First-principles data

* a-HfO2 functionalized with OH at 6.7 groups/nm², surface Hf atom (bonded to 6 O, and to Cl of the adsorbate; 3.2 Å below the adsorbate-free surface's top heavy atom) beside reacted SiCl4 (split into Cl3Si (on O) and Cl (on Hf)), 0.84 nm⁻² coverage: r2SCAN ΔSCF on r2SCAN+rVV10 geometries (remark: its lab check passed, but had no case like this; one small patch, and a learned potential made the glass; other products may be lower; less sure for a transition metal in a compound) core-level Hf 4f7/2 binding-energy shift (relative to the substrate's own line) 0.33 eV, initial-state part of the Hf 4f7/2 shift (relative to the substrate's own line) 0.30 eV, final-state (screening) part of the Hf 4f7/2 shift (relative to the substrate's own line) 0.03 eV